Simulation summary

O at an interstitial site in amorphous InGaZnO₄ formed by cooling at 3 K/ps (at a site where it rests at charge 0 as a peroxide ion, with O bonded to Ga at 1.98 Å, In at 2.39 Å, In at 2.48 Å, and O bonded to Zn at 2.09 Å, Zn at 2.12 Å, Ga at 2.13 Å, Fermi level at the conduction band minimum, against ½O2) was studied in HISS (remark: a learned potential made the glass; not checked against measurements, and a related check on crystals missed; one site in one model), where its formation energy of the defect in the 0 charge state equals 0.91 eV.

SiHCH3 adsorbed on Ru(0001) was studied in r²SCAN+rVV10//rev-vdW-DF2 (remark: the same calculation in rev-vdW-DF2 missed its lab check; a bond is so stretched that an adsorbate may be little more than its pieces), where its formation energy taking CH₄(g), SiH₄(g) and H₂(g) as reference states equals -2.30 eV.

adsorbed CH₂N on Mo(110) was studied in rev-vdW-DF2 (remark: this method missed its lab check), where its formation energy taking CH₄(g), NH₃(g) and H₂(g) as reference states equals -0.14 eV.

Within r²SCAN+rVV10//rev-vdW-DF2, atomic Ir adsorbed on Ir(111) precovered with 2.9 I per nm² (1.03 nm² cell) (remark: the same calculation in rev-vdW-DF2 missed its lab check on clean surfaces) is found to have an E_f vs. bulk Ir of 1.77 eV and a coverage-induced change in adsorption energy from the clean surface (positive if weaker) of -0.16 eV.

Within rev-vdW-DF2, flake-C13 adsorbed on Rh(111) (flake-C13: three fused rings of six bare carbon atoms, around one that they share) (remark: this method missed its lab check) is found to have a formation energy relative to CH₄(g) and H₂(g) of 20.65 eV.